First-principles data

According to r²SCAN, WIr₃Si₄ (C2/m, monoclinic) has a theoretical density of 12.75 g/cc, an energy above the lowest-energy combination of other phases of 40 meV per atom, an energy of cohesion of 6.58 eV/atom and a N(EF) of 0.33 per eV per atom. According to r2SCAN+rVV10, MgGeBi₂ (P-1, triclinic) has a theoretical density of 7.25 g/cc, an energy above the lowest-energy combination of other phases of 75 meV per atom, an energy of cohesion of 2.80 eV/atom and a N(EF) of 0.18 per eV per atom. According to r²SCAN, YCu2O4 (C2/c) has a theoretical density of 6.13 g/cc, an energy above the lowest-energy combination of other phases of -47 meV per atom and an energy of cohesion of 5.23 eV/atom. According to revTPSS, YFeCo4 (F-43m) has a theoretical density of 8.05 g/cc and a N(EF) of 0.87 per eV per atom. According to r²SCAN, Mg₃IrO₆ (Ia-3, cubic) has a theoretical density of 5.62 g/cc and an energy of cohesion of 4.98 eV/atom. At the r2SCAN+rVV10 level, ZnSnSiO₅ (Pnnm, orthorhombic) shows a theoretical density of 4.73 g/cc, an energy above the lowest-energy combination of other phases of 128 meV per atom and an energy of cohesion of 5.21 eV/atom. At the r2SCAN+U level, CuInTc2O6 (R3) shows a theoretical density of 6.96 g/cc and an energy above the lowest-energy combination of other phases of 122 meV per atom. At the r²SCAN level, VMo2GaB4 (Pmmm) shows a theoretical density of 7.51 g/cc, an energy above the lowest-energy combination of other phases of 70 meV per atom, an energy of cohesion of 5.93 eV/atom and a N(EF) of 0.33 per eV per atom.